Calculated properties

Ti adsorbed on free-standing single-layer 2H-WS₂ by rev-vdW-DF2 (remark: the same atoms are lower as another defect; such values missed their lab check) → transition level above valence band (+1/0) 1.00 eV, transition level below conduction band (+1/0) 0.87 eV, transition level relative to the vacuum level (+1/0) -4.93 eV, transition level above valence band (0/-1) 2.01 eV, transition level below conduction band (0/-1) -0.15 eV, transition level relative to the vacuum level (0/-1) -3.92 eV
methylated amorphous SiO2 (a model of SiOCH), with 2.8 Si-CH3 and 1.4 OH per nm², carrying the product of O-H* + Ru(PhEt)(Et-chd) → O-Ru(PhEt)(Et-chd·H)*, H2 adsorbed, 1.45 nm² supercell, gas pressure 10 Pa by transition-state theory on r2SCAN+rVV10 (remark: not checked against measurements; one patch of a glass that a learned potential made; the slab may have a lower form) → log10 of the equilibrium fractional coverage by the intact molecule, ignoring reactions (250 °C) -6.9